First-principles data

tetragonal CaCdF$_6$Mn (P4$_2$nm) by r2SCAN+U -> n(Cd 4d) per atom summed over filled states 10, occupied Cd 4d band center relative to the valence band maximum -6.95 eV, n(Mn 3d) per atom summed over filled states 5.1, occupied Mn 3d band center relative to the valence band maximum -1.65 eV, n(F 2p) per atom summed over filled states 5.8, occupied F 2p band center relative to the valence band maximum -4.03 eV
monoclinic Cl$_4$HgV$_2$ (C2/m) by r2SCAN+U+rVV10 -> n(Hg 5d) per atom summed over filled states 10, occupied Hg 5d band center relative to the valence band maximum -4.63 eV, n(V 3d) per atom summed over filled states 3.7, occupied V 3d band center relative to the valence band maximum -1.43 eV, n(Cl 3p) per atom summed over filled states 5.5, occupied Cl 3p band center relative to the valence band maximum -4.45 eV
monoclinic C$_9$H$_7$NO (P2$_1$/c) by r2SCAN+rVV10 -> n(N 2p) per atom summed over filled states 3.6, occupied N 2p band center relative to the valence band maximum -4.14 eV
tetragonal MgPd$_9$Y$_2$ (P4/mmm) by r²SCAN -> n(Y 4d) per atom summed over filled states 2.0, Y 4d-band center vs. E$_F$ (occupied states) -2.77 eV, n(Pd 4d) per atom summed over filled states 9.4, Pd 4d-band center vs. E$_F$ (occupied states) -2.52 eV
KMnSbI6 (P312) by r2SCAN+U+rVV10 -> n(Sb 5p) per atom summed over filled states 2.4, n(I 5p) per atom summed over filled states 5.4, occupied I 5p band center relative to the valence band maximum -1.52 eV
trigonal I$_3$La$_4$Pt$_2$ (P$\bar{3}$m1) by r2SCAN+rVV10 -> n(La 5d) per atom summed over filled states 2.0, La 5d-band center vs. E$_F$ (occupied states) -2.79 eV, n(La 4f) per atom summed over filled states 0.2, La 4f-band center vs. E$_F$ (occupied states) -2.77 eV, n(Pt 5d) per atom summed over filled states 8.8, Pt 5d-band center vs. E$_F$ (occupied states) -3.92 eV
rhombohedral Cu$_3$Pt$_2$ (R$\bar{3}$m) by r²SCAN -> n(Pt 5d) per atom summed over filled states 9.1, Pt 5d-band center vs. E$_F$ (occupied states) -3.62 eV, n(Cu 3d) per atom summed over filled states 9.8, Cu 3d-band center vs. E$_F$ (occupied states) -2.56 eV
orthorhombic Ca$_5$Sb$_4$ (Cmce) by r2SCAN+rVV10 -> n(Sb 5s) per atom summed over filled states 1.8, Sb 5s-band center vs. E$_F$ (occupied states) -8.95 eV, n(Sb 5p) per atom summed over filled states 4.7, Sb 5p-band center vs. E$_F$ (occupied states) -2.10 eV
monoclinic KH$_4$C$_2$PO$_6$ (P2$_1$) by r²SCAN -> n(K 3p) per atom summed over filled states 6.0, occupied K 3p band center relative to the valence band maximum -10.77 eV, n(H 1s) per atom summed over filled states 0.5, occupied H 1s band center relative to the valence band maximum -5.58 eV, n(C 2p) per atom summed over filled states 2.2, occupied C 2p band center relative to the valence band maximum -5.10 eV
C21H48N3NaZn (P1) by r2SCAN+rVV10 -> n(Zn 3d) per atom summed over filled states 9.9, occupied Zn 3d band center relative to the valence band maximum -5.68 eV, n(C 2p) per atom summed over filled states 3.1, occupied C 2p band center relative to the valence band maximum -6.14 eV, n(N 2p) per atom summed over filled states 3.5, occupied N 2p band center relative to the valence band maximum -4.87 eV
NaMgAlCl6 (P-31c) by r²SCAN -> n(Al 3p) per atom summed over filled states 1.5, n(Cl 3p) per atom summed over filled states 5.6, occupied Cl 3p band center relative to the valence band maximum -1.48 eV
Co3Ni2Rh2 (C2/m) by r²SCAN -> n(Co 3d) per atom summed over filled states 7.7, Co 3d-band center vs. E$_F$ (occupied states) -2.97 eV, n(Ni 3d) per atom summed over filled states 8.8, Ni 3d-band center vs. E$_F$ (occupied states) -2.21 eV, n(Rh 4d) per atom summed over filled states 8.4, Rh 4d-band center vs. E$_F$ (occupied states) -3.21 eV
tetragonal Al$_2$MnNi$_9$ (P4/mmm) by r²SCAN -> n(Mn 3d) per atom summed over filled states 5.7, Mn 3d-band center vs. E$_F$ (occupied states) -2.59 eV, n(Ni 3d) per atom summed over filled states 8.8, Ni 3d-band center vs. E$_F$ (occupied states) -2.10 eV, n(Al 3p) per atom summed over filled states 2.5, Al 3p-band center vs. E$_F$ (occupied states) -4.33 eV
triclinic MoNa$_4$O$_5$ (P$\bar{1}$) by r²SCAN -> n(Mo 4d) per atom summed over filled states 3.4, occupied Mo 4d band center relative to the valence band maximum -4.16 eV, n(O 2p) per atom summed over filled states 5.0, occupied O 2p band center relative to the valence band maximum -2.06 eV
tetragonal CuO$_6$Sr$_2$W (I4/mmm) by r2SCAN+U -> n(Cu 3d) per atom summed over filled states 9.1, occupied Cu 3d band center relative to the valence band maximum -3.49 eV, n(W 5d) per atom summed over filled states 3.0, occupied W 5d band center relative to the valence band maximum -4.78 eV, n(O 2p) per atom summed over filled states 5.1, occupied O 2p band center relative to the valence band maximum -2.74 eV
rhombohedral EuF$_6$Pu (R$\bar{3}$m) by r2SCAN+U -> n(Pu 5f) per atom summed over filled states 4.9, Pu 5f-band center vs. E$_F$ (occupied states) -1.89 eV, n(F 2p) per atom summed over filled states 5.5, F 2p-band center vs. E$_F$ (occupied states) -5.27 eV
Rb2InAlSe4 (Fddd) by r2SCAN+rVV10 -> n(Se 4p) per atom summed over filled states 4.8, occupied Se 4p band center relative to the valence band maximum -1.64 eV
tetragonal AlGaPt$_2$Y (I$\bar{4}$m2) by r²SCAN -> n(Ga 4p) per atom summed over filled states 2.3, Ga 4p-band center vs. E$_F$ (occupied states) -4.09 eV, n(Al 3p) per atom summed over filled states 2.1, Al 3p-band center vs. E$_F$ (occupied states) -4.19 eV
LaNiPdGa2 (P4/nmm) by r²SCAN -> n(La 5d) per atom summed over filled states 2.1, La 5d-band center vs. E$_F$ (occupied states) -2.52 eV, n(La 4f) per atom summed over filled states 0.2, La 4f-band center vs. E$_F$ (occupied states) -1.71 eV, n(Ni 3d) per atom summed over filled states 8.9, Ni 3d-band center vs. E$_F$ (occupied states) -1.80 eV
hexagonal Ca$_3$Ge$_5$ (P$\bar{6}$2m) by r²SCAN -> n(Ge 4s) per atom summed over filled states 1.5, Ge 4s-band center vs. E$_F$ (occupied states) -8.47 eV, n(Ge 4p) per atom summed over filled states 3.2, Ge 4p-band center vs. E$_F$ (occupied states) -2.79 eV
RbScInTe3 (P21/m) by r2SCAN+rVV10 -> n(Rb 4p) per atom summed over filled states 6.0, Rb 4p-band center vs. E$_F$ (occupied states) -11.53 eV, n(Sc 3d) per atom summed over filled states 1.7, Sc 3d-band center vs. E$_F$ (occupied states) -2.02 eV, n(In 5s) per atom summed over filled states 1.2, In 5s-band center vs. E$_F$ (occupied states) -5.07 eV
tetragonal AgAu$_4$CuPd$_2$ (P4/mmm) by r²SCAN -> n(Au 5d) per atom summed over filled states 9.8, Au 5d-band center vs. E$_F$ (occupied states) -4.27 eV
cubic FeIrMnV (F$\bar{4}$3m) by r²SCAN -> n(Ir 5d) per atom summed over filled states 8.0, Ir 5d-band center vs. E$_F$ (occupied states) -3.77 eV
YPd4Si2 (P42/mnm) by r²SCAN -> n(Y 4d) per atom summed over filled states 2.0, Y 4d-band center vs. E$_F$ (occupied states) -2.86 eV, n(Pd 4d) per atom summed over filled states 9.3, Pd 4d-band center vs. E$_F$ (occupied states) -3.64 eV, n(Si 3p) per atom summed over filled states 2.8, Si 3p-band center vs. E$_F$ (occupied states) -3.95 eV
Ca2PdAu (Fm-3m) by r²SCAN -> n(Pd 4d) per atom summed over filled states 9.7, Pd 4d-band center vs. E$_F$ (occupied states) -2.76 eV, n(Au 5d) per atom summed over filled states 9.8, Au 5d-band center vs. E$_F$ (occupied states) -4.93 eV
monoclinic Fe$_5$Ni$_6$V (C2/m) by r²SCAN -> n(V 3d) per atom summed over filled states 3.9, V 3d-band center vs. E$_F$ (occupied states) -2.55 eV, n(Fe 3d) per atom summed over filled states 6.7, Fe 3d-band center vs. E$_F$ (occupied states) -3.07 eV, n(Ni 3d) per atom summed over filled states 8.8, Ni 3d-band center vs. E$_F$ (occupied states) -2.39 eV
monoclinic Cd$_2$O$_5$Te (C2/c) by r²SCAN -> n(O 2p) per atom summed over filled states 5.1, occupied O 2p band center relative to the valence band maximum -2.57 eV
K2CoCl4F2 (C2/m) by r2SCAN+U -> n(K 3p) per atom summed over filled states 6.0, occupied K 3p band center relative to the valence band maximum -11.34 eV, n(Co 3d) per atom summed over filled states 7.0, occupied Co 3d band center relative to the valence band maximum -3.82 eV, n(Cl 3p) per atom summed over filled states 5.5, occupied Cl 3p band center relative to the valence band maximum -1.62 eV
tetragonal Pd$_2$PtRu (P4mm) by r²SCAN -> n(Ru 4d) per atom summed over filled states 7.1, Ru 4d-band center vs. E$_F$ (occupied states) -3.08 eV, n(Pd 4d) per atom summed over filled states 9.2, Pd 4d-band center vs. E$_F$ (occupied states) -2.94 eV, n(Pt 5d) per atom summed over filled states 8.8, Pt 5d-band center vs. E$_F$ (occupied states) -3.93 eV
tetragonal Cu$_2$HfIn$_2$Pd$_2$Zr (P$\bar{4}$m2) by r²SCAN -> n(Cu 3d) per atom summed over filled states 9.7, Cu 3d-band center vs. E$_F$ (occupied states) -3.26 eV, n(In 5s) per atom summed over filled states 1.1, In 5s-band center vs. E$_F$ (occupied states) -6.52 eV, n(In 5p) per atom summed over filled states 2.6, In 5p-band center vs. E$_F$ (occupied states) -3.05 eV
rhombohedral Ni$_7$O$_{21}$Sr$_9$ (R$\bar{3}$c) by r2SCAN+U -> n(Ni 3d) per atom summed over filled states 8.0, occupied Ni 3d band center relative to the valence band maximum -3.58 eV, n(O 2p) per atom summed over filled states 5.1, occupied O 2p band center relative to the valence band maximum -2.35 eV
triclinic C$_{20}$H$_{20}$CoN$_6$O$_{10}$ (P$\bar{1}$) by r2SCAN+rVV10 -> n(N 2p) per atom summed over filled states 3.0, occupied N 2p band center relative to the valence band maximum -6.90 eV, n(H 1s) per atom summed over filled states 0.6, occupied H 1s band center relative to the valence band maximum -7.76 eV